Calculated properties

formula; space group; system; theory; result
Sb₄Se₃Te₃; Immm; -; HISS; density of states within about 0.2 eV of the Fermi level 0.466 states/eV per atom
(001)-oriented Al₂VO₅ surface; Cmcm; 14.3 Å thick film; r²SCAN; "density of states within about 0.2 eV of the Fermi level 0.091 states/eV per atom; spin polarisation near the Fermi level 100 %; largest spin moment on one atom 0.907 μB"